Calculated properties

| Crystal | Space group | System | Functional | Remark | Smallest-magnitude principal value of the ¹⁷O hyperfine tensor [MHz] | Principal component of A(¹⁷O) with the second-largest magnitude [MHz] | Principal component of A(¹⁷O) with the largest absolute value [MHz] | Core contribution to the ¹⁷O Fermi contact term [MHz] |
|---|---|---|---|---|---|---|---|---|
| rutile TiO2 | P42/mnm | Y on Ti's site, charge 0, spin 1/2, about C1 symmetry, nucleus: O with 3 Ti at 1.93 to 2.04 Å, 2.73 Å from the atom with the most spin | HSE06 | - | -0.95 | -1.27 | -17.3 | 4.47 |
| hafnon (hafnium silicate) | - | Y–Y defect pair (YHf–YHf), charge 0, spin 1, about C2h symmetry, nucleus: O with 1 Si at 1.60 Å and 2 Hf at 2.13 to 2.29 Å, 2.67 Å from the atom with the most spin, mean of 4 alike | HSE06 | - | 2.82 | 2.92 | -9.70 | 3.40 |
| α-alumina | - | F–Mg defect pair (FO–MgAl), charge -1, spin 1/2, about C1 symmetry, nucleus: O with 4 Al at 1.85 to 2.02 Å, 2.02 Å from the atom with the most spin | HSE06 | this charge is never the stable one | -84.1 | -84.3 | -101 | 2.64 |
| m-zirconia | - | N–Si defect pair (NO–SiZr), charge +2, spin 1/2, on the O site with 3 Zr at a mean 2.09 Å, about C1 symmetry, nucleus: O with 3 Zr at 2.05 to 2.15 Å, 2.69 Å from the atom with the most spin | HSE06 | - | -0.74 | -1.10 | -6.92 | 1.40 |